r2SCAN run on Ba1 In4 Ir1 in Pmma finished: enthalpy of formation = -0.5 eV atom⁻¹
r²SCAN+rVV10 run on Mo1 O4 Zr1 in P2/c finished: enthalpy of formation = -2.8 eV atom⁻¹
r2SCAN run on Nb2 Ta2 Ti1 in C2/m finished: enthalpy of formation = 0.0 eV atom⁻¹
r2SCAN run on N1 Sc3 Si1 in P4/mbm finished: enthalpy of formation = -1.2 eV atom⁻¹
HSE06 run on Ba16Hf3ZrTi12O48 in I4mm finished: enthalpy of formation = -3.3 eV atom⁻¹
r²SCAN+U+rVV10 run on anatase (titanium dioxide) finished: enthalpy of formation = -3.3 eV atom⁻¹; vs observed: formation enthalpy -939.7 kJ/mol (anatase, 298 K)
r2SCAN run on N32 Si1 Zr31 in Pm-3m finished: enthalpy of formation = -1.9 eV atom⁻¹
r2SCAN run on Ge1 Hf1 in Pnma, without spin polarization finished: enthalpy of formation = -0.7 eV atom⁻¹
r2SCAN run on C1 Ir8 La8 O24 in Pm, without spin polarization finished: enthalpy of formation = -2.1 eV atom⁻¹
r2SCAN run on Ce2Mg6Si3 in P-62m finished: enthalpy of formation = -0.3 eV atom⁻¹
r2SCAN run on La3CrSi6O18 in P312 finished: enthalpy of formation = -3.2 eV atom⁻¹
r²SCAN+rVV10 run on AgPbCuHgTe4 in I-4 finished: enthalpy of formation = -0.1 eV atom⁻¹
r²SCAN+U run on Cu16 O24 Sr7 Zn1 in C2 finished: enthalpy of formation = -1.5 eV atom⁻¹
r2SCAN run on KPrSiSe4 in P21 finished: enthalpy of formation = -1.5 eV atom⁻¹
r²SCAN+rVV10 run on Co2 In1 Zr2 in P4/mbm finished: enthalpy of formation = -0.4 eV atom⁻¹
r2SCAN run on Bi1 Cu1 Pt1 S3 in P2_12_12_1 finished: enthalpy of formation = -0.5 eV atom⁻¹